Computed values

We ran PBE on SnGe [R-3m] and found that its formation energy is 0.02 eV/atom.